Computed values

1. Cl diffusion along the Σ13 (510)[001] symmetric tilt grain boundary in fcc Cu: RPBE (remark: the same calculation in r2SCAN missed its lab check) migration energy of the Cl–vacancy pair on Cu sites along [001] 0.97 eV, migration energy of the Cl–vacancy pair on Cu sites along [1-50] 2.09 eV, migration activation energy E_m of interstitial(cy) Cl parallel to [001] 0.48 eV, migration activation energy E_m of interstitial(cy) Cl parallel to [1-50] 1.53 eV